Simulation summary

surface step Rh(C2H4)(ads) → Rh(ads) + C2H4(ads) on RhAl(110) with mixed Al/Rh termination by optB88-vdW//rev-vdW-DF2 (remark: the same calculation in rev-vdW-DF2 missed its lab check) → activation barrier from the adsorbed reactant 0.69 eV
loss of one Cl atom from adsorbed SiCl2CH3 to the Ni/Si-terminated NiSi(111) surface, leaving SiClCH3* and Cl* by RPBE//rev-vdW-DF2 → activation barrier from the adsorbed reactant 0.40 eV
the reaction SiH2I2* → SiH2I* + I* on Si-terminated NbSi2(10-12) by RPBE//rev-vdW-DF2 (remark: an adsorbate has partly split; it probably has a faster way to split) → activation barrier from the adsorbed reactant 0.06 eV
reaction Ni(iPr-amd)2* → Ni(CH3CH(CH2)NC(CH3)NCH(CH3)CH3)(iPr-amd)* + H* on Al/Ni-terminated NiAl(110) precovered with 7.3 CH3 per nm², 1.64 nm² cell, iPr-amd: N,N'-diisopropylacetamidinate by RPBE//rev-vdW-DF2 (remark: the reactant is unbound in this method, so this means little) → activation barrier from the adsorbed reactant 2.49 eV
loss of one Cl atom from adsorbed Al(C2H5)Cl to the Al/Co-terminated CoAl(110) surface, leaving Al(C2H5)* and Cl* by optB88-vdW//rev-vdW-DF2 (remark: the same calculation in rev-vdW-DF2 missed its lab check) → activation barrier from the adsorbed reactant 0.16 eV
the reaction BHOC(CH3)(CHC(CH3)(O))* → acac* + BH* on Ir(211), acac: acetylacetonate by r²SCAN+rVV10//rev-vdW-DF2 (remark: the same calculation in rev-vdW-DF2 missed its lab check) → activation barrier from the adsorbed reactant 0.81 eV
CH2CH dissociation into CH2 and CH on the Al-terminated (110) surface of γ-TiAl by r²SCAN+rVV10//rev-vdW-DF2 (remark: the same calculation in rev-vdW-DF2 missed its lab check; the slab's lower magnetic state isn't used) → activation barrier from the adsorbed reactant 0.85 eV
the reaction CH3CH(CH3)OH* → CH3CH(CH2)OH* + H* on Ru(0001) by RPBE//rev-vdW-DF2 → activation barrier from the adsorbed reactant 0.86 eV, energy of the transition state relative to the gas-phase reactant 0.84 eV